Calculated properties

InGaZnO4 (space group P2/m), F on O's site next to Mg on Zn's site, Ga and Zn ordered in rows, charge +1, on the O site with 1 Zn at 1.98 Å and 3 In at 2.15 to 2.17 Å, atom: Mg with 4 O at 1.94 to 2.10 Å and 1 F at 2.03 Å, part of the defect
functional: r2SCAN
Bader charge of Mg (ground state): 1.68 e

symmetric tilt boundary on the (10-11) plane of hcp ruthenium, rotation axis [1-210]
functional: LAK + Landauer transport
remark: the same calculation in r2SCAN missed its lab check
specific resistance: 0.287 fΩ m²
mean electron reflection probability: 31.8 %
Landauer conductance per area: 1.109 ×10¹⁵ S/m²

hydroxylated m-HfO2(-111) with 2.3 terminal and 2.3 bridging OH groups per nm², reaction O-H* + O-HfCl3* → (O)2HfCl2* + HCl (later ligand exchange; following O-H* + HfCl4 → O-HfCl3* + HCl; the grafted Hf is bonded to two O and one OH of the surface), cell cross-section 1.31 nm² parallel to the surface
functional: transition-state theory on HSE06-D3(BJ)//r²SCAN+rVV10
remark: r2SCAN+rVV10 missed its lab check on barriers; the products lie above the transition state
log10 of the rate constant of crossing the barrier in s⁻¹ (100 °C): -7.0
log10 of the rate constant of crossing the barrier in s⁻¹ (200 °C): -2.6
log10 of the rate constant of crossing the barrier in s⁻¹ (300 °C): 0.2
log10 of the rate constant of crossing the barrier in s⁻¹ (400 °C): 2.2

α-cristobalite SiO2(101) with 4.9 single silanols per nm², etch step (*O)3SiH + HCl(g) → (*O)2SiHCl + *OH (HCl breaking the Si-O back bond), 1.63 nm² cell
functional: HSE06-D3(BJ)//r²SCAN+rVV10
remark: not checked against measurements
adsorption energy before reaction (negative if bound): -0.50 eV
reaction energy (from the separated reactants to the product): 0.60 eV
reaction energy (from the separated reactants to the product, at the best site found): 0.05 eV

clean Mo(100) surface after uptake of 5.1 F atoms/nm², removal of one surface atom as MoF4(g), simulation cell with a 0.79 nm² cross-section parallel to the surface
functional: r²SCAN+rVV10
remark: not checked against measurements; an upper bound; r2SCAN+rVV10's magnetism here may be an artefact
removal energy (at the easiest site found, with any ligands taken from the surface): 7.56 eV